Calculated properties

Diffusion of interstitial F in monoclinic HfO₂ (-1 charge state) was studied in RPA+ on r2SCAN's orbitals (remark: this method missed its lab check), where its migration barrier (within the (1 0 0) plane) equals 1.65 eV.
Diffusion of interstitial F in rutile SnO₂ (+1 charge state) was studied in CCSD(T) embedded in RPA+ (remark: this method missed its lab check), where its migration barrier (along [1 1 0]) equals 1.84 eV.
Hf migration by the vacancy mechanism in TiO2 [I41/amd] (anatase, on Ti's site, paired with a vacancy of Ti, charge -4) was studied in r2SCAN (remark: The r2SCAN search in 216 sites also met a path whose top is at only about 2.3 eV), where its migration barrier (within the (1 0 -1) plane) equals 2.70 eV, its top of the highest hop in which the guest moves equals 2.70 eV and its upper bound on the migration barrier (in all three dimensions) equals 2.75 eV.
Within HSE06, Se-vacancy-assisted migration of Se-site Cl in bulk 2H-WSe₂ [P6₃/mmc] (+1 charge state) is found to have a migration barrier (within the (0 0 1) plane) of 3.29 eV and a top of the highest hop in which the guest moves of 2.86 eV.
Within r2SCAN, Si migration by the interstitial mechanism in BAs (zinc-blende, charge 0) (remark: this method missed its lab check) is found to have a migration barrier (in all three dimensions) of 1.89 eV.
Within HSE06 on a learned potential's paths, Ag vacancy migration in K₂Ag₂GeS₄ [Fddd] (ion charge: 1, path: the easiest) is found to have a migration barrier of 0.79 eV.
Diffusion of interstitial Pt in zinc-blende ZnS (neutral) was studied in HSE06 (remark: this method missed its lab check), where its migration barrier (in all three dimensions) equals 1.04 eV.
Within r2SCAN, diffusion of interstitial Cl in GaN (-1 charge state) is found to have a migration barrier (within the (0 0 1) plane) of 1.16 eV and a upper bound on the migration barrier (in all three dimensions) of 1.52 eV.